Computed values

kyanite (Al2SiO5) [P-1, triclinic], platinum-for-aluminum substitution (Pt_Al) (site 4 of 4), 1 of 8 replaced | GGA-PBEsol | calculated gap between filled and empty levels 0.428 eV
tetragonal SrLa5In4(1 1 0) surface [P4/mmm, tetragonal], 8.3 Å thick film | r²SCAN | density of states within about 0.2 eV of the Fermi level 1.222 states/eV per atom
tetragonal ScGeO [P4/nmm, tetragonal] | HSE | density of states within about 0.4 eV of the Fermi level 0.159 states/eV per atom
monoclinic Cd3SSe2(0 1 0) surface [Cc, monoclinic], 12.7 Å thick film | r²SCAN | calculated smallest direct gap 1.641 eV
rhombohedral Zn3Ga2Se6 [R3, rhombohedral], neutral gallium vacancy defect (Vac_Ga) (site 1 of 2), 44-atom supercell, referenced to the pure elements | r²SCAN+D4 | defect formation energy 4.62 eV
trigonal MnS2O6F2 [P-3, trigonal], freestanding sheet, number of layers: 1 | r²SCAN+D3(BJ) | mean distance to the nearest neighbour 1.531 Å | height between the outermost atoms 6.321 Å | lattice constant a 5.094 Å
rhombohedral Y2InN [R-3m, rhombohedral], phosphorus-for-nitrogen substitution (P_N), 1 of 7 replaced | r²SCAN | substitution energy 0.82 eV
triclinic Sc5GeSe5 [P-1, triclinic], neutral selenium vacancy defect (Vac_Se) (site 1 of 3), 33-atom supercell, referenced to the pure elements | PET-OMAD-S (machine-learned potential) | defect formation energy 3.55 eV
triclinic TaVSn2Se8 [P-1, triclinic] | HSE06+D3(BJ) | energy of formation -0.64 eV per atom
monoclinic HfZrTiTe4Se2 [Cm, monoclinic] | LDA (remark: doubtful: it includes the strain energy of another functional's geometry) | energy of mixing from HfZrTiTe6 and HfZrTiSe6 in the Cm structure -2.266 meV/atom
monoclinic Ag2Zn8Ga(1 0 0) surface [C2/m, monoclinic], 13.4 Å thick film | r²SCAN+D3(BJ)-ATM | density of states within about 0.2 eV of the Fermi level 0.288 states/eV per atom
LaAgCdP2 [P3m1], neutral Cd vacancy, 45-atom cell, from the pure elements | PET-OMat-S+D3(BJ) (machine-learned potential) | defect formation energy 1.85 eV
BaV2F12 [P1], sheet, 2 layers | r²SCAN+D3(BJ) | cleavage energy 0.15 J/m²
orthorhombic Ca2ZnO3 [Immm, orthorhombic] | r²SCAN | energy of formation -2.60 eV per atom
Ca5Ir3O12 [P-62m] | r²SCAN | density of states within about 0.4 eV of the Fermi level 0.499 states/eV per atom
orthorhombic Ba2Ag3In4Ga [C222, orthorhombic] | HISS | density of states within about 0.4 eV of the Fermi level 0.460 states/eV per atom
orthorhombic GdPd2Si [Pnma, orthorhombic] | r²SCAN | density of states within about 0.4 eV of the Fermi level 0.397 states/eV per atom | spin polarisation near the Fermi level 10.67 % | largest spin moment on one atom 7.121 μB
SnPtO4 [I41md], N substituting for O (next to 1 Pt and 2 Sn), 1 in 16 | GW (G0W0@r²SCAN) | calculated widest gap near the Fermi level 1.846 eV | calculated gap between filled and empty levels 1.846 eV
GaAl2B2P3N2 [Imm2] | r²SCAN | energy of formation -0.26 eV per atom
In3Ga3P5As [P3m1], neutral P vacancy (site 4 of 5), 36-atom cell | r²SCAN | mean outward shift of the defect site's first shell of neighbours -0.239 Å | largest shift of a host atom 0.374 Å
NiAs-type AlP [P6_3/mmc, hexagonal] | r²SCAN (remark: doubtful) | density of states within about 0.4 eV of the Fermi level 0.175 states/eV per atom
tetragonal YCo4Sn2Ge4(0 0 1) surface [I-42m, tetragonal], 12.5 Å thick film | BEEF-vdW (remark: doubtful: it includes the strain energy of another functional's geometry) | surface energy 1.18 J/m²
cubic ordered Mn3Si0.75Ge0.25 [Pm-3m, cubic] | r²SCAN (remark: doubtful: the cells may be in different spin or electronic states, so their differences needn't come from the stated change) | energy of formation -0.16 eV per atom
tetragonal SrCoRuGe2 [I-4m2, tetragonal] | GGA-PBEsol | elastic constant C33 114.2 GPa | elastic constant C44 63.63 GPa | Poisson's ratio (Hill average) 0.238 | longitudinal speed of sound in a polycrystal 4.805 km/s | transverse speed of sound in a polycrystal 2.817 km/s | elastic Debye temperature 355.7 K
monoclinic Zr2TiSn2Se10 [C2/m, monoclinic], neutral selenium vacancy defect (Vac_Se) (next to 1 Ti and 2 Zr), 30-site supercell | r²SCAN+D3(BJ) | mean outward shift of the defect site's first shell of neighbours 0.290 Å | largest shift of a host atom 0.377 Å
rhombohedral KNa2Ag3P2 [R-3m, rhombohedral], neutral native sodium interstitial (Na_i), 32-atom supercell, referenced to the pure elements | r²SCAN | defect formation energy 1.16 eV
MoSi2-type Au2Al [I4/mmm, tetragonal], iron-for-aluminum substitution (Fe_Al), 1 of 9 replaced | r²SCAN | lattice constant a 3.319 Å | lattice constant c 8.899 Å | mean distance from the doped site to its 14 nearest neighbours 2.935 Å | change in volume per atom -0.240 %
tetragonal PtPd5As [P4/mmm, tetragonal], silicon-for-arsenic substitution (Si_As), 1 of 4 replaced | r²SCAN+SOC | density of states within about 0.4 eV of the Fermi level 0.693 states/eV per atom
Ni2Ge [P63/mmc], Fe substituting for Ni (11-fold site), 1 in 24 | GGA-PBEsol | substitution energy 0.51 eV
monoclinic In3Al3As4Sb2 [Cm, monoclinic] | HSE | calculated widest gap near the Fermi level 0.633 eV | calculated gap between filled and empty levels 0.633 eV
Cr4CoGaS8 [F-43m], Bi substituting for S (next to 1 Co and 3 Cr), 1 in 32 | r²SCAN+rVV10 | net spin moment of the cell 57 μB | largest spin moment on one atom 3.088 μB
W2V2S5Se3 [P3m1], P substituting for S (site 1 of 5), 6.67% P | r²SCAN+D3(BJ) | density of states within about 0.4 eV of the Fermi level 0.216 states/eV per atom | spin polarisation near the Fermi level -16.98 % | net spin moment of the cell 2.921 μB | largest spin moment on one atom 0.994 μB